Task: estimate the GGA-PBEsol result for NaAu2AlF6 in #148 (cell parameters taken from NaAg2AlF6) (remark: doubtful).
Answer: static relative permittivity 10.3

Q: What does HSE give for Ta3P5 in #63 (+3% biaxial strain in (010), no Poisson relaxation)?
A: The mean density of states in a window of roughly ±0.4 eV centred on EF is 0.391 states/eV per atom, the strain energy is 20.57 meV per atom and the avg. in-plane stress (+ = tension) is 5.495 GPa.

Q: What does PET-OMat-S (machine-learned potential) give for YMn2Si2 in I4/mmm (on the lattice of ScMn2Si2) (remark: without LO-TO splitting)?
A: The highest phonon wavenumber at q = 0 (without LO–TO splitting) is 424 cm-1.

Task: estimate the PET-MAD-S 1.6 (machine-learned potential) result for Cd3HgZn3Se7 in #160.
Answer: second-order elastic constant C44 17.04 GPa, νH 0.334, longitudinal wave speed cL in a polycrystal 3.657 km s⁻¹, polycrystalline transverse sound velocity 1.826 km s⁻¹ and Debye temperature from elastic constants 205.2 K

Q: What does r2SCAN0 give for half-Heusler ScRhTe?
A: The calculated direct gap Eg,dir is 1.958 eV.

Task: estimate the GGA-PBEsol result for NbMo2Rh in #40.
Answer: Debye temperature from elastic constants 416.7 K

Task: estimate the r²SCAN result for W5Pb in #65 (remark: without LO-TO splitting).
Answer: highest phonon wavenumber at q = 0 (without LO–TO splitting) 214 cm-1

Q: What does HISS give for LaNiSi2 in #166 (cell parameters taken from SrNiSi2)?
A: The lowest ω_opt(Γ) (< 0 if imaginary) is 120.5 cm-1.